Calculated properties

crystal	symmetry	case	theory	remark	result
clean W(110)	-	reaction MoCl5 → MoCl4* + Cl* at a full inhibitor layer of 1,3-diisopropylimidazol-2-ylidene (bound by IiPr → C9H15N2* + ½ H2; 1.3 per nm²), less one molecule per cell,, slab cell with a surface area of 1.48 nm²	optB88-vdW//r2SCAN+rVV10	not checked against measurements; from a constrained structure, not a true saddle	transition-state energy (relative to the separated reactants) -6.18 eV; shift of the transition-state energy by the inhibitor (inhibited less uninhibited surface, each at its best site) -0.19 eV
monoclinic HfO2	P21/c	Si on Hf's site next to interstitial O, charge 0, at a 4-fold site of O, C1 symmetry	r2SCAN	-	bond length O-O (at the defect) 1.436 Å; mean distance from Si to 2 O neighbours (for the defect's Si) 1.699 Å; net spin moment 0 μB
Al	Fm-3m, No. 225	Ti-O pair (Ti on Al's site and interstitial O), 3.48 Å pair in a 108-site cell, 2 host atoms common to both first shells, O–Al coordination number 4	RPBE on rescaled r2SCAN geometries	not checked against measurements; takes r2SCAN's k-mesh correction, which is too large for this functional; the interaction reaches far, so further shells and periodic images may matter	binding energy (positive if they attract) -0.063 eV
gas-phase OH⁺ formation via e⁻ + MoO2(OH) → MoO2 + OH⁺ + 2e⁻	-	-	r2SCAN-D4//ωB97X-D3(BJ)	not checked against measurements	thermochemical threshold energy at 0 K 17.85 eV